Calculated properties

In5P2As2Sb (space group Cm), neutral In vacancy (site 5 of 5), 30-atom cell by GGA-PBE (remark: doubtful: the moment doesn't fit the electron count, so bands are partly filled on this k-mesh) -> net μ_spin per cell 0.556 μB, largest single-site spin moment (m_max) 0.191 μB
iron diarsenide (space group Pnnm), neutral iron antisite on the arsenic site, 24-atom simulation cell by GGA-PBE -> net μ_spin per cell 3 μB, largest single-site spin moment (m_max) 2.654 μB
TaNbO5 (space group Pm), neutral oxygen vacancy defect (site 5 of 5), 28-atom simulation cell by GGA-PBE (remark: doubtful: the moment doesn't fit the electron count, so bands are partly filled on this k-mesh) -> net μ_spin per cell 1.314 μB, largest single-site spin moment (m_max) 0.568 μB
cubic barium disilicide, zinc substitutional on silicon, 1/16 substitution by GGA-PBE (remark: doubtful) -> net μ_spin per cell 0.490 μB, largest single-site spin moment (m_max) 0.039 μB